With r²SCAN+U shifted to the HSE06 gap, we obtain for SrCo2(HAsO4)(AsO4)(OH)·H2O in P21/c a refractive index at long wavelengths of 1.76, an electronic permittivity of 3.10, a refractive index at 589 nm of 1.78, a birefringence at long wavelengths of 0.027, a birefringence at 589 nm of 0.029 and a Abbe number of 47. With r²SCAN+U shifted to the HSE06 gap, we obtain for Li4NiGeO6 in C2 a refractive index at long wavelengths of 2.20, an electronic permittivity of 4.85, a refractive index at 589 nm of 2.35, a birefringence at long wavelengths of 0.170, a birefringence at 589 nm of 0.218 and a Abbe number of 9.9. With r²SCAN+U shifted to the HSE06 gap, we obtain for Tl2UBr4F2 in C2/m a refractive index at long wavelengths of 1.92, an electronic permittivity of 3.67, a refractive index at 589 nm of 1.96, a birefringence at long wavelengths of 0.117, a birefringence at 589 nm of 0.132 and a Abbe number of 28. With r²SCAN+rVV10 shifted to the HSE06 gap, we obtain for (CO2)(Cl2) in C2/m a refractive index at long wavelengths of 1.60, an electronic permittivity of 2.56, a refractive index at 589 nm of 1.62, a birefringence at long wavelengths of 0.413, a birefringence at 589 nm of 0.430 and a Abbe number of 54. Calculations on C8H16N4O5 in P21 with r²SCAN+rVV10 shifted to the HSE06 gap yield a refractive index at long wavelengths of 1.64, an electronic permittivity of 2.71, a refractive index at 589 nm of 1.67, a birefringence at long wavelengths of 0.109, a birefringence at 589 nm of 0.114 and a Abbe number of 45. Calculations on CdF4 in C2/m with r²SCAN+rVV10 shifted to the HSE06 gap yield a refractive index at long wavelengths of 1.57, an electronic permittivity of 2.45, a refractive index at 589 nm of 1.59, a birefringence at long wavelengths of 0.328, a birefringence at 589 nm of 0.360 and a Abbe number of 39. Calculations on K3TaTe2S2 in Fmm2 with r²SCAN+rVV10 shifted to the HSE06 gap yield a refractive index at long wavelengths of 2.19, an electronic permittivity of 4.80, a refractive index at 589 nm of 2.41, a birefringence at long wavelengths of 0.153, a birefringence at 589 nm of 0.341 and an onset of direct absorption at 1 per μm of 2.39 eV. With r²SCAN shifted to the HSE06 gap, we obtain for GaSbO3 in Pcca a refractive index at long wavelengths of 2.12, an electronic permittivity of 4.50, a refractive index at 589 nm of 2.20, a birefringence at long wavelengths of 0.143, a birefringence at 589 nm of 0.168 and an onset of direct absorption at 1 per μm of 3.37 eV. Calculations on FrAlPo2 in C2/c with r²SCAN shifted to the HSE06 gap with spin–orbit coupling yield a refractive index at long wavelengths of 2.51, an electronic permittivity of 6.28, a refractive index at 589 nm of 3.01, a birefringence at long wavelengths of 0.228, a birefringence at 589 nm of 0.390 and an onset of direct absorption at 1 per μm of 1.93 eV. With r²SCAN+rVV10 shifted to the HSE06 gap, we obtain for Cs2ReI2Cl4 in I4/mmm a refractive index at long wavelengths of 1.99, an electronic permittivity of 3.95, a refractive index at 589 nm of 2.09, a birefringence at long wavelengths of 0.182, a birefringence at 589 nm of 0.251 and a Abbe number of 9.2. Calculations on BaLa2O4 in Cmcm with r²SCAN shifted to the HSE06 gap yield a refractive index at long wavelengths of 1.97, an electronic permittivity of 3.90, a refractive index at 589 nm of 2.01, a birefringence at long wavelengths of 0.051, a birefringence at 589 nm of 0.057 and a Abbe number of 35. Calculations on Ge3O4 in Pbam with r²SCAN shifted to the HSE06 gap yield a refractive index at long wavelengths of 2.22, an electronic permittivity of 4.91, a refractive index at 589 nm of 2.35, a birefringence at long wavelengths of 0.305, a birefringence at 589 nm of 0.470 and an onset of direct absorption at 1 per μm of 2.62 eV. With r²SCAN shifted to the HSE06 gap with spin–orbit coupling, we obtain for Bi(SO3)F in P21/m a refractive index at long wavelengths of 1.86, an electronic permittivity of 3.46, a refractive index at 589 nm of 1.92, a birefringence at long wavelengths of 0.142, a birefringence at 589 nm of 0.155 and a Abbe number of 20. With r²SCAN shifted to the HSE06 gap, we obtain for pyrite PtP2 a refractive index at long wavelengths of 3.98, an electronic permittivity of 15.8, a refractive index at 589 nm of 5.05, an onset of direct absorption at 1 per μm of 2.12 eV, a computed onset above band gap of 0.43 eV and an onset of direct absorption at 10 per μm of 2.38 eV. With r²SCAN shifted to the HSE06 gap, we obtain for ZnAl2Se3S in P1 a refractive index at long wavelengths of 2.33, an electronic permittivity of 5.43, a refractive index at 589 nm of 2.44, a birefringence at long wavelengths of 0.012, a birefringence at 589 nm of 0.017 and a Abbe number of 17. With r²SCAN+rVV10 shifted to the HSE06 gap, we obtain for Ba4CeS6 in R-3c a refractive index at long wavelengths of 2.26, an electronic permittivity of 5.12, a refractive index at 589 nm of 2.43, a birefringence at long wavelengths of 0.020, a birefringence at 589 nm of 0.018 and an onset of direct absorption at 1 per μm of 2.79 eV. With r²SCAN+rVV10 shifted to the HSE06 gap, we obtain for Ag2ZrCl6 in R-3 a refractive index at long wavelengths of 1.99, an electronic permittivity of 3.98, a refractive index at 589 nm of 2.06, a birefringence at long wavelengths of 0.013, a birefringence at 589 nm of 0.014 and a Abbe number of 19. With r²SCAN shifted to the HSE06 gap, we obtain for Sr3TeO4I2 in Amm2 a refractive index at long wavelengths of 1.96, an electronic permittivity of 3.84, a refractive index at 589 nm of 2.01, a birefringence at long wavelengths of 0.101, a birefringence at 589 nm of 0.109 and a Abbe number of 28. With r²SCAN+rVV10 shifted to the HSE06 gap, we obtain for C14H12N2O3 in P-1 a refractive index at long wavelengths of 1.84, an electronic permittivity of 3.38, a refractive index at 589 nm of 1.90, a birefringence at long wavelengths of 0.448, a birefringence at 589 nm of 0.527 and a Abbe number of 17. Calculations on EuGeSbO6 in P312 with r²SCAN shifted to the HSE06 gap yield a refractive index at long wavelengths of 1.87, an electronic permittivity of 3.51, a refractive index at 589 nm of 1.92, a birefringence at long wavelengths of 0.027, a birefringence at 589 nm of 0.041 and a Abbe number of 21. With r²SCAN+rVV10 shifted to the HSE06 gap, we obtain for BaYbI4 in P2/m a refractive index at long wavelengths of 1.86, an electronic permittivity of 3.44, a refractive index at 589 nm of 1.91, a birefringence at long wavelengths of 0.067, a birefringence at 589 nm of 0.096 and a Abbe number of 15. Calculations on Bi6WO12 in R-3 with r²SCAN shifted to the HSE06 gap with spin–orbit coupling yield a refractive index at long wavelengths of 2.46, an electronic permittivity of 6.06, a refractive index at 589 nm of 2.61, a birefringence at long wavelengths of 0.010, a birefringence at 589 nm of 0.023 and a Abbe number of 12. Calculations on CsCu3Zn2V2O10Cl in C2 with r²SCAN shifted to the HSE06 gap yield a refractive index at long wavelengths of 1.95, an electronic permittivity of 3.79, a refractive index at 589 nm of 2.02, a birefringence at long wavelengths of 0.009, a birefringence at 589 nm of 0.035 and a Abbe number of 16. Calculations on CaPbSe2 in P4/mmm with r²SCAN shifted to the HSE06 gap with spin–orbit coupling yield a refractive index at long wavelengths of 3.81, an electronic permittivity of 14.5, a refractive index at 589 nm of 3.86, a birefringence at long wavelengths of 0.184, a birefringence at 589 nm of 0.150 and an onset of direct absorption at 1 per μm of 0.44 eV.